Compound, Case, Theory, Remark, Result
inward diffusion of O at the stepped Ir(211) surface, "the most weakly bound atom of an adsorbed layer of 15.1 O atoms/nm² (11 per cell), with the others left on the surface, from its most stable site up to 2.15 Å deep to that 2.15 to 4.3 Å deep", rev-vdW-DF2 + harmonic transition-state theory, not checked against measurements, rate constant at 200 °C expressed as log₁₀(k/s⁻¹) -26.5; rate constant at 300 °C expressed as log₁₀(k/s⁻¹) -19.6; rate constant at 400 °C expressed as log₁₀(k/s⁻¹) -14.7
amorphous Ga2O3, "reaction Ga-O + NH3 → Ga-NH2 + H-O of one molecule with one Ga-O bond, at one 1.79 Å bond picked for a low transition state and for a low product, with the attacked Ga bonded to 4 O, and the leaving O to 2 Ga at an angle of 103° to the bond", transition-state theory on r2SCAN+rVV10, "not checked against measurements; a learned potential made the glass; other bonds change too; the search is unsure in glasses with a metal; rough, as the saddle's unstable mode wasn't resolved; the attacked bond doesn't fully break; no tunnelling or back reaction", "lg k at 400 °C (rate constant k in s⁻¹, reactant molecule already beside the bond) 7.1; lg k at 900 °C (rate constant k in s⁻¹, reactant molecule already beside the bond) 9.8"
upward diffusion of subsurface carbon at the Ni/Si-terminated (010) facet of NiSi, "axis convention b < a < c, θ(C) = 1.7 nm⁻², hop from the preferred site 0–2.15 Å deep to the preferred adsorption site", RPBE + harmonic transition-state theory on rescaled rev-vdW-DF2 geometries and vibrations, not checked against measurements; a host atom moved far off its site; the saddle leads to a state with a displaced host atom, rate constant at 200 °C expressed as log₁₀(k/s⁻¹) 5.6; rate constant at 300 °C expressed as log₁₀(k/s⁻¹) 6.8; rate constant at 400 °C expressed as log₁₀(k/s⁻¹) 7.7
densified SiO2 glass, "reaction Si-O + NH3 → Si-NH2 + H-O of one molecule with one Si-O bond, one scissile bond of 1.64 Å selected for a low-lying transition state, with 4 O around the target Si and 2 Si around the leaving O, whose other bond is at 122° to it", transition-state theory on r2SCAN+rVV10, not checked against measurements; the glass is a bond-switching model; may be several orders of magnitude too high; no tunnelling or back reaction, "lg k at 25 °C (rate constant k in s⁻¹, reactant molecule already beside the bond) -0.8; log10 per-bond rate (s⁻¹, equilibrated with 1 bar of gas, 25 °C) -4.0"
a-La2Si2O7, "reaction La-O + NH3 → La-NH2 + H-O of one molecule with one La-O bond, at a representative 2.64 Å La–O bond, with the attacked La coordinated by 8 O, and the leaving O by 1 Si and 3 La at 94°, 98° and 113° to that bond", transition-state theory on r2SCAN+rVV10, not checked against measurements; a learned potential made the glass; other bonds change too; may be several orders of magnitude too high; the search is unsure in glasses with a metal; the attacked bond doesn't fully break; a higher saddle may lie on the way; no tunnelling or back reaction, "lg k at 25 °C (rate constant k in s⁻¹, reactant molecule already beside the bond) -12.7; log10 per-bond rate (s⁻¹, equilibrated with 1 bar of gas, 25 °C) -24.7"
outward diffusion of B at the Cu(110) surface, "1.8 B atoms/nm², from its most stable site 2.15 to 4.3 Å deep to that up to 2.15 Å deep", RPBE + harmonic transition-state theory on rescaled rev-vdW-DF2 geometries and vibrations, not checked against measurements, rate constant at 200 °C expressed as log₁₀(k/s⁻¹) 8.4; rate constant at 300 °C expressed as log₁₀(k/s⁻¹) 9.3; rate constant at 400 °C expressed as log₁₀(k/s⁻¹) 9.9
a-HfSiO4, "reaction Hf-O + CH3OH → Hf-OCH3 + H-O of one molecule with one Hf-O bond, for one reaction site picked to give a low-energy transition state, where O joining 1 Si and 1 Hf at 164° is displaced from Hf bonded to 6 O, breaking a 2 Å bond", transition-state theory on r2SCAN+rVV10, "not checked against measurements; a learned potential made the glass; other bonds change too; the search is unsure in glasses with a metal; includes the molecule's move from another atom, where it may react more easily; no tunnelling or back reaction", "lg k at 400 °C (rate constant k in s⁻¹, reactant molecule already beside the bond) 11.1; lg k at 900 °C (rate constant k in s⁻¹, reactant molecule already beside the bond) 12.0"
upward diffusion of subsurface nitrogen at the Al/Ni-terminated (110) facet of NiAl, "N overlayer of areal density 5.7 nm⁻² (4 atoms per cell), most weakly held atom rising from its optimal site 2.15 to 4.3 Å beneath the surface to its optimal site no more than 2.15 Å beneath it, remainder left adsorbed", RPBE + harmonic transition-state theory on rescaled rev-vdW-DF2 geometries and vibrations, not checked against measurements, rate constant at 200 °C expressed as log₁₀(k/s⁻¹) 12.3; rate constant at 300 °C expressed as log₁₀(k/s⁻¹) 12.4; rate constant at 400 °C expressed as log₁₀(k/s⁻¹) 12.5
inward hopping of N at the Nb (110) facet, "1.6 N atoms/nm², from the lowest-energy site within 2.15 Å below the surface to the lowest-energy site at a depth of 2.15–4.3 Å", rev-vdW-DF2 + harmonic transition-state theory, this method missed its lab check, rate constant at 200 °C expressed as log₁₀(k/s⁻¹) -3.3; rate constant at 300 °C expressed as log₁₀(k/s⁻¹) -0.4; rate constant at 400 °C expressed as log₁₀(k/s⁻¹) 1.6
inward hopping of O at the Ru (0001) facet, "most weakly bound O adatom at a coverage of 10.5 atoms/nm² (6 per cell), the rest remaining adsorbed, from its most stable surface site to its most stable subsurface site within 2.15 Å of the surface", rev-vdW-DF2 + harmonic transition-state theory, not checked against measurements, rate constant at 200 °C expressed as log₁₀(k/s⁻¹) -28.4; rate constant at 300 °C expressed as log₁₀(k/s⁻¹) -21.2; rate constant at 400 °C expressed as log₁₀(k/s⁻¹) -16.1
outward diffusion of N at the Si-terminated C49-TiSi2(021) surface, "axes a < c < b, 1.2 N atoms/nm², from its most stable site up to 2.37 Å deep to that on the surface", BEEF-vdW + harmonic transition-state theory on rescaled rev-vdW-DF2 geometries and vibrations, not checked against measurements; the real surface would probably be partly covered by its own adatoms, rate constant at 200 °C expressed as log₁₀(k/s⁻¹) 3.9; rate constant at 300 °C expressed as log₁₀(k/s⁻¹) 5.5; rate constant at 400 °C expressed as log₁₀(k/s⁻¹) 6.7
upward diffusion of subsurface oxygen at the Si/Ti-terminated (0001) facet of Ti5Si3, "O overlayer of areal density 4.2 nm⁻² (2 atoms per cell), most weakly held atom rising from its optimal site 2.15 to 4.3 Å beneath the surface to its optimal site no more than 2.15 Å beneath it, remainder left adsorbed", BEEF-vdW + harmonic transition-state theory on rescaled rev-vdW-DF2 geometries and vibrations, "not checked against measurements; run without spin, though it may be magnetic", rate constant at 200 °C expressed as log₁₀(k/s⁻¹) -18.1; rate constant at 300 °C expressed as log₁₀(k/s⁻¹) -12.7; rate constant at 400 °C expressed as log₁₀(k/s⁻¹) -8.9
amorphous hydrogenated silicon-rich nitride (SiN:H) with 13 atomic percent hydrogen (simulation cell Si52N56H16), "reaction Si-Si + H2 → Si-H + H-Si of one molecule with one Si-Si bond, one site selected for a low-lying transition state, d(Si–Si) = 2.6 Å, attacked Si with 2 N and 2 Si neighbors, leaving Si with 1 N and 3 Si, ∠ at the latter = 109°, 112° and 126° from this bond", transition-state theory on r2SCAN+rVV10, not checked against measurements; the glass is a bond-switching model; other bonds change too; may be several orders of magnitude too high; no tunnelling or back reaction, "lg k at 25 °C (rate constant k in s⁻¹, reactant molecule already beside the bond) -13.8; log10 per-bond rate (s⁻¹, equilibrated with 1 bar of gas, 25 °C) -16.9"
B diffusion into the Si-terminated PtSi(011) surface, "lattice parameters ordered b < a < c, 1.3 atoms nm⁻² B, B moving from its lowest-energy site at 0–2.37 Å depth to its lowest-energy site at 2.37–4.73 Å depth", r2SCAN+rVV10 + harmonic transition-state theory on rescaled rev-vdW-DF2 geometries and vibrations, not checked against measurements; a host atom moved far off its site, rate constant at 200 °C expressed as log₁₀(k/s⁻¹) -2.0; rate constant at 300 °C expressed as log₁₀(k/s⁻¹) 0.6; rate constant at 400 °C expressed as log₁₀(k/s⁻¹) 2.5
outward diffusion of O at the Si-terminated ZrSi2(021) surface, "axes c < a < b, 1.6 O atoms/nm², from its most stable site up to 2.58 Å deep to that on the surface", RPBE + harmonic transition-state theory on rescaled rev-vdW-DF2 geometries and vibrations, not checked against measurements; a lower route may have been missed, rate constant at 200 °C expressed as log₁₀(k/s⁻¹) 3.7; rate constant at 300 °C expressed as log₁₀(k/s⁻¹) 5.4; rate constant at 400 °C expressed as log₁₀(k/s⁻¹) 6.5
outward diffusion of O at the Sc-terminated ScSi(010) surface, "axes c < a < b, the most weakly bound atom of an adsorbed layer of 5.2 O atoms/nm² (3 per cell), with the others left on the surface, from its most stable site 2.15 to 4.3 Å deep to that up to 2.15 Å deep", r2SCAN+rVV10 + harmonic transition-state theory on rescaled rev-vdW-DF2 geometries and vibrations, "not checked against measurements; metastable, as a structure with a displaced host atom lies lower; rough, as the saddle is mainly a motion of other atoms; the saddle leads to a state with a displaced host atom", rate constant at 200 °C expressed as log₁₀(k/s⁻¹) 4.3; rate constant at 300 °C expressed as log₁₀(k/s⁻¹) 5.8; rate constant at 400 °C expressed as log₁₀(k/s⁻¹) 6.9
sulfur in-diffusion at the ferromagnetic nickel(100) surface, "θ = 1.8 S atoms nm⁻², penetration from the preferred surface site to the preferred site 2.15–4.3 Å deep", r2SCAN+rVV10 + harmonic transition-state theory on rescaled rev-vdW-DF2 geometries and vibrations, "not checked against measurements; rough, as the saddle is mainly a motion of other atoms; the saddle leads to a state with a displaced host atom", rate constant at 200 °C expressed as log₁₀(k/s⁻¹) -34.1; rate constant at 300 °C expressed as log₁₀(k/s⁻¹) -25.9; rate constant at 400 °C expressed as log₁₀(k/s⁻¹) -20.2
a-Al2SiO5, "reaction Si-O + H2 → Si-H + H-O of one molecule with one Si-O bond, reaction at Si in 4-fold O coordination, cleaving a representative 1.64 Å bond to O that is linked to 1 Si and 2 Al at 128° and 132° to the cleaved bond", transition-state theory on r2SCAN+rVV10, not checked against measurements; a learned potential made the glass; other bonds change too; the search is unsure in glasses with a metal; no tunnelling or back reaction, "lg k at 400 °C (rate constant k in s⁻¹, reactant molecule already beside the bond) -8.1; log10 per-bond rate (s⁻¹, equilibrated with 1 bar of gas, 400 °C) -15.0; lg k at 900 °C (rate constant k in s⁻¹, reactant molecule already beside the bond) 0.3; log10 per-bond rate (s⁻¹, equilibrated with 1 bar of gas, 900 °C) -5.9"
N in-diffusion at Co/Si-terminated CoSi(100), "most weakly bound N adatom at a coverage of 5.1 atoms/nm² (4 per cell), the rest remaining adsorbed, from its most stable surface site to its most stable subsurface site within 2.15 Å of the surface", rev-vdW-DF2 + harmonic transition-state theory, "not checked against measurements; metastable, as a structure with two adatoms bonded lies lower; the saddle leads to a state with a displaced host atom", rate constant at 200 °C expressed as log₁₀(k/s⁻¹) 6.1; rate constant at 300 °C expressed as log₁₀(k/s⁻¹) 7.4; rate constant at 400 °C expressed as log₁₀(k/s⁻¹) 8.2
H diffusion toward the bulk at the Mo/Si-terminated (110) face of MoSi2 in its tetragonal form, "surface-to-subsurface absorption (depth ≤2.15 Å) of the weakest-bound H from a 9.3 nm⁻² layer (5 per cell), most stable site to most stable site, other adatoms kept on the surface, no tunneling correction", r2SCAN+rVV10 + harmonic transition-state theory on rescaled rev-vdW-DF2 geometries and vibrations, "not checked against measurements; metastable, as a structure with two adatoms bonded lies lower", rate constant at 200 °C expressed as log₁₀(k/s⁻¹) -1.8; rate constant at 300 °C expressed as log₁₀(k/s⁻¹) 0.8; rate constant at 400 °C expressed as log₁₀(k/s⁻¹) 2.6